{"compound": "Li8O10P2", "space_group": "C2/m", "method": "r2SCAN", "D_calc [g cm⁻³]": 2.32, "energy above the lowest-energy combination of other phases [meV per atom]": 47, "atomization energy per atom [eV atom⁻¹]": 4.72}